Simulation summary

When TiCoPtGa (I-4m2) (at 8 GPa) is calculated with r2SCAN, the cell volume per atom is 13.1 A^3/atom.
When rhombohedral MgLu2CoO6 (R-3, No. 148) is calculated with SevenNet-l3i5 (machine-learned potential), the minimum optical phonon frequency ω_min at the Γ point (imaginary modes negative) is 81.16 cm⁻¹.
When tetragonal GaAl2P2Sb (I-4m2, No. 119) is calculated with PBEsol+D3(BJ), the harmonic average of the effective mass of holes over crystal directions is 0.223 m_0.
We ran HSE06 on orthorhombic ScHfRu2 (Immm, No. 71) and found that its cell volume per atom is 16.4 A^3/atom.
We ran PET-OMat-S (machine-learned potential) on orthorhombic Ca2AuZn2 (Immm, No. 71) and found that its bulk modulus K is 45 GPa.
When ZnHfS2O (Cc) is calculated with PBEsol, the harmonic average of the effective mass of holes over crystal directions is 0.547 m_0, the Voigt–Reuss–Hill shear modulus is 46.28 GPa, the Hill Young's modulus EH is 122.5 GPa, the maximum zone-centre vibrational frequency of the computational cell is 667.2 cm⁻¹, the Hill-averaged Poisson ratio is 0.323 and the vL (polycrystal) is 5.304 km s⁻¹.
When trigonal CaWF6 (P312, No. 149) is calculated with r2SCAN+SOC, the cell volume per atom is 15.1 A^3/atom.
When cubic MnCo7 (Fm-3m, No. 225) is calculated with HSE03 (remark: without LO-TO splitting), the highest optical phonon frequency at Γ is 300 cm⁻¹.